DFT results

reaction 3 Al(CH3CH(CH2)CH3)3(g) + Ir(CH2CHCH2)(CO)3(g) → IrAl3(s) + 9 CH3C(CH2)CH3(g) + 3/2 C2H2(g) + 3 CO(g) + 11/2 H2(g); optB88-vdW//rev-vdW-DF2 (remark: this method missed its lab check, putting depositions too far uphill); ΔE_elec of reaction 9.10 eV; ΔG_rxn (200 °C, each gas at 1 bar) -2.99 eV; ΔG_rxn (300 °C, each gas at 1 bar) -5.14 eV; ΔG_rxn (400 °C, each gas at 1 bar) -7.29 eV
reaction 5/16 Mo3Si(s) + SiHCl3(g) → 3/16 Mo5Si3(s) + 3/4 SiCl4(g) + 1/2 H2(g); RPBE//rev-vdW-DF2 (remark: not checked against measurements); ΔE_elec of reaction -0.11 eV; ΔG_rxn (200 °C, each gas at 1 bar) -0.18 eV; ΔG_rxn (300 °C, each gas at 1 bar) -0.20 eV; ΔG_rxn (400 °C, each gas at 1 bar) -0.21 eV
reaction 2 Zn(C2H5)2(g) + MoO2I2(g) → Mo(s) + 2 Zn(C2H5)I(g) + C2H4(g) + 2 CO(g) + 3 H2(g); optB88-vdW//rev-vdW-DF2 (remark: this method missed its lab check, putting depositions too far uphill); ΔE_elec of reaction 3.12 eV; ΔG_rxn (200 °C, each gas at 1 bar) -0.74 eV; ΔG_rxn (300 °C, each gas at 1 bar) -1.40 eV; ΔG_rxn (400 °C, each gas at 1 bar) -2.06 eV
reaction Ru(MeCp)2(g) + 17/2 CH3OH(g) → Ru(s) + 17/2 CO(g) + 12 CH4(g); RPBE//rev-vdW-DF2 (remark: this method missed its lab check, putting depositions too far uphill); ΔE_elec of reaction -2.16 eV; ΔG_rxn (200 °C, each gas at 1 bar) -10.70 eV; ΔG_rxn (300 °C, each gas at 1 bar) -12.22 eV; ΔG_rxn (400 °C, each gas at 1 bar) -13.73 eV
the reaction Co(CO)3(NO)(g) + SiHCl3(g) + 7/2 H2(g) → CoSi(s) + 3 CO(g) + 3 HCl(g) + NH3(g) + H2O(g); RPBE//rev-vdW-DF2 (remark: this method missed its lab check, putting depositions too far uphill); ΔE_elec of reaction 0.46 eV; ΔG_rxn (200 °C, each gas at 1 bar) -1.05 eV; ΔG_rxn (300 °C, each gas at 1 bar) -1.43 eV; ΔG_rxn (400 °C, each gas at 1 bar) -1.79 eV
reaction Rh(EtCp)(CO)2(g) + 37/4 O2(g) → Rh(s) + 7 CO2(g) + 2 CO(g) + 9/2 H2O(g); RPBE//rev-vdW-DF2 (remark: this method missed its lab check, putting depositions too far uphill); ΔE_elec of reaction -36.18 eV; ΔG_rxn (200 °C, each gas at 1 bar) -38.03 eV; ΔG_rxn (300 °C, each gas at 1 bar) -38.44 eV; ΔG_rxn (400 °C, each gas at 1 bar) -38.85 eV
the reaction 4 Ti(CH3)Cl3(g) + 5/2 [AlH(CH3)2]2(g) → TiAl2(s) + 3 TiCl4(g) + 3 Al(CH3)3(g) + 5 CH4(g); optB88-vdW//rev-vdW-DF2 (remark: this method missed its lab check, putting depositions too far uphill); ΔE_elec of reaction -2.48 eV; ΔG_rxn (200 °C, each gas at 1 bar) -4.49 eV; ΔG_rxn (300 °C, each gas at 1 bar) -4.96 eV; ΔG_rxn (400 °C, each gas at 1 bar) -5.41 eV
reaction Cu(acac)2(g) + 2 [AlCl3]2(g) + 4 H2(g) → CuAl2(s) + 2 Al(acac)Cl2(g) + 8 HCl(g), acac: acetylacetonate; RPBE//rev-vdW-DF2 (remark: this method missed its lab check, putting depositions too far uphill); ΔE_elec of reaction 3.99 eV; ΔG_rxn (200 °C, each gas at 1 bar) 1.86 eV; ΔG_rxn (300 °C, each gas at 1 bar) 1.42 eV; ΔG_rxn (400 °C, each gas at 1 bar) 0.98 eV